First-principles data

[rev-vdW-DF2] atomic I adsorbed on Al-terminated Al3Ta(110) precovered with 9.3 C per nm², 1.4 nm² cell (remark: the surface itself rearranges; the layer has a lower arrangement that the search missed; the search may have missed a lower arrangement of the layer; may include a further rebuilding of the surface): smallest bond length between I of the adsorbate and Al of the surface = 2.71 angstrom